First-principles data

We ran PET-OMAD-S (machine-learned potential) on MoW8Ir3Pt3Al9 (space group P1) and found that its shear modulus (Hill average) is 84.34 GPa, its Young's modulus (Hill average) is 224.8 GPa, its highest zone-centre vibration of the computed cell is 496.0 cm⁻¹, its energy of mixing from Mo3IrPtAl3 and W3IrPtAl3 in the P3 structure is -0.502 meV/atom, its Poisson's ratio (Hill average) is 0.332 and its longitudinal speed of sound in a polycrystal is 4.932 km/s.

When a (11-20) film of MnCuGa (about 8 Å thick, with Ag for the outermost Cu) is calculated with r²SCAN, the density of states within about 0.2 eV of the Fermi level is 0.508 states/eV per atom, the spin polarisation near the Fermi level is -44.99 % and the largest spin moment on one atom is 3.901 μB.

When selenium-site arsenic (As_Se) (site 5 of 6) in Cd2Zn2Se3Te (space group No. 6) (1 in 12) is calculated with r²SCAN (remark: doubtful), the theoretical widest gap near the Fermi level is 0.505 eV.

When a neutral phosphorus-site vacancy (V_P) in AcZn2PN4 (space group No. 121) (32-atom cell, from the pure elements) is calculated with HSE (remark: doubtful: it includes the strain energy of another functional's geometry), the defect formation energy is 12.92 eV.

We ran GGA-PBEsol on calcium-site sodium (Na_Ca) in Co-åkermanite (Ca2CoSi2O7) (1 in 8) and found that its net spin moment of the cell is 13 μB and its largest spin moment on one atom is 2.530 μB.

When the (100) Ag2Zn3Ga2 surface (space group No. 12) (4.3 Å film) is calculated with r2SCAN+SOC, the work function is 4.28 eV.

We ran PBEsol+DMFT on Hf2NbMn8Al (space group No. 156) and found that its largest lasting moment of a d shell in the paramagnet is 0.759 μB and its largest instantaneous moment of a d shell is 2.156 μB.

We ran r2SCAN+D3(BJ) on HfTe2Cl2 (space group No. 12) and found that its density of states within about 0.4 eV of the Fermi level is 0.171 states/eV per atom.

When iron-site germanium (Ge_Fe) in L12 Fe3Pt (1 in 24) is calculated with LDA (remark: doubtful: the cells may differ in a second way, such as a distortion that only some of them made, so their differences needn't come from the stated change), the density of states within about 0.4 eV of the Fermi level is 1.172 states/eV per atom, the spin polarisation near the Fermi level is -40.00 %, the net spin moment of the cell is 62.72 μB and the largest spin moment on one atom is 2.599 μB.

We ran evGW@r2SCAN on neutral interstitial argon (Ar_i) in Ca5P3H (space group No. 193) (36-atom cell) and found that its theoretical widest gap near the Fermi level is 2.096 eV and its theoretical gap between filled and empty levels is 2.096 eV.

We ran GGA-PBEsol on neutral interstitial helium (He_i) in CrB-type nickel monoboride (24-atom cell) and found that its density of states within about 0.4 eV of the Fermi level is 0.308 states/eV per atom.

We ran optPBE-vdW on Ti3Sn (space group No. 221) and found that its density of states within about 0.4 eV of the Fermi level is 1.539 states/eV per atom.

When Ti6GaC (space group No. 148) is calculated with vdW-DF2, the density of states within about 0.2 eV of the Fermi level is 1.085 states/eV per atom.

When a neutral phosphorus-site vacancy (V_P) (7-fold site) in Mg3Cu2Zn2P4 (space group No. 164) (33-atom cell) is calculated with r2SCAN+D3(BJ)-ATM, the density of states within about 0.4 eV of the Fermi level is 0.143 states/eV per atom.

When the (110) surface of MnAu2Ga (space group Fm-3m) (6.7 Å film) is calculated with GGA-PBEsol, the density of states within about 0.2 eV of the Fermi level is 0.466 states/eV per atom, the spin polarisation near the Fermi level is -16.94 % and the largest spin moment on one atom is 4.117 μB.

When indium-site manganese (Mn_In) (site 2 of 2) in indium monoantimonide-IV (space group No. 63) (1 in 12) is calculated with AM05, the density of states within about 0.4 eV of the Fermi level is 0.386 states/eV per atom, the spin polarisation near the Fermi level is -1.75 %, the net spin moment of the cell is 4.131 μB and the largest spin moment on one atom is 3.961 μB.